DFT results

Crystal & Space group & System & Theory & Remark & Result & experiment \\
\hline
PtSe₂ (platinum(IV) selenide) & - & sheet & HSE & - & valence band maximum below the vacuum level 6.12 eV & - \\
cubic strontium zirconium trioxide & No. 221 & - & GGA-PBEsol & doubtful & harmonic mean of the directional hole effective masses 1.238 m_e & - \\
matlockite-type BaFI & P4/nmm & - & GGA-PBEsol & doubtful & harmonic mean of the directional hole effective masses 0.867 m_e & - \\
platinum telluride PtTe & - & sheet, bilayer, one layer rotated by 180°, Te directly above Te & DFT-LDA & - & average DOS within approximately ±0.2 eV of the Fermi level 0.478 states/eV per atom; adhesion energy between the two layers 0.441 J m⁻² & - \\
Ge₂Sb₂S₅ & - & sheet, bilayer, 0° twist, S over deeper-lying S & r2SCAN+rVV10 & - & valence band maximum below the vacuum level 5.42 eV & - \\
potassium sodium lithium telluride KNaLi₂Te₂ & No. 49 & (2,2) superlattice & GGA-PBEsol & - & harmonic mean of the directional hole effective masses 0.539 m_e & - \\
SrO2 & I4/mmm & - & rSCAN & - & harmonic mean of the directional hole effective masses 2.384 m_e & - \\
InI (indium monoiodide) & No. 63 & - & GGA-PBEsol & - & E_f -0.59 eV atom⁻¹ & formation enthalpy = -116 kJ/mol (298 K) \\
Zr2CS MAX phase & P63/mmc & - & r²SCAN & - & a-axis length 3.428 Å; c-axis length 12.20 Å; ρ 6.061 g/cm³; average distance from each atom to its closest neighbor 2.418 Å; mean interatomic distance between sulfur and its 6 nearest neighbouring atoms 2.693 Å & a = 3.4, c = 12.11 Å (hexagonal), density = 6.2 g/cm³ (theoretical density from lattice parameters) \\
Na₂Bi₂S₃Se & No. 44 & - & PET-OMAD-S (machine-learned potential) & - & E_f -0.73 eV atom⁻¹ & - \\
AlGaPAs & No. 25 & (1,1) superlattice & PBE+D3 & - & electron band mass 0.31 m_e & - \\
Ga₃AlP₂As₂ & No. 8 & - & GGA-PBE & - & harmonic mean of the directional hole effective masses 0.190 m_e & - \\